DFT results

* β-Ga2O3 (C2/m), Al on Ga's site next to Ti on Ga's site, charge 0, spin 1/2, on the Ga site with 6 O at a mean 2.00 Å and the Ga site with 6 O at a mean 2.00 Å, about C1 symmetry, nucleus: Ga with 4 O at 1.83 to 1.87 Å, 3.29 Å from the atom with the most spin: hybrid DFT (HSE06) (remark: rough, as it's sensitive to the k-mesh; the isotropic part lacks core polarization) isotropic ⁶⁹Ga hyperfine coupling a 44.6 MHz, axial ⁶⁹Ga hyperfine coupling b (A∥ = a + 2b) 1.45 MHz